Hf1 N2 Zr1 [P$\bar{3}$m1], Ti-for-Hf substitution, 1/8 substitution
functional: DFT-PBE
density of states N(E) averaged over approximately E$_F$ ± 0.4 eV: 0.265 states/eV per atom

griceite (lithium fluoride), (001) slab, 4.0 Å thick film
functional: PBE+D3(BJ)
calculated bandgap: 6.77 eV
measured: bulk LiF (Fm-3m): band gap = 14.0 eV (approximate value)

Al1 Co2 Rh1 [Pmmm], (110) slab, 4.2 Å thick film
functional: DFT-PBEsol
surface energy γ: 1.85 J/m^2

3R graphite (carbon), two-dimensional crystal, 2 monolayers
functional: DFT (LDA)
cleavage energy: 0.13 J/m^2